| Compound | System | Functional | Remark | Mean internuclear distance r of the bonds taking part in the stretch [Å] |
|---|---|---|---|---|
| α-cristobalite SiO2(101) with 4.9 single silanols per nm² | band of the C-C stretch of CH bonded to two C and Ru (mixed with the bend of CH bonded to two C and Ru; the higher in wavenumber of 2 such; 2 modes per cell) at the reacting site before the step O-Ru(C5H5)* + H2O → O-Ru(OH)* + CpH (earlier: RuCp2 binds at O-H and loses Cp as CpH), 1.6 nm² cell | rev-vdW-DF2 | - | 1.442 |
| pristine Ru(0001) slab | band of the antisymmetric C-H stretch of CH3 bonded to N (2 modes per cell) at the reacting site after the step SiMe3* → SiMe2* + Me* (earlier: SiMe3(NMe2) dissociates at its bond to NMe2), A_cell = 1.0 nm² | rev-vdW-DF2 | the product may have lower forms | 1.108 |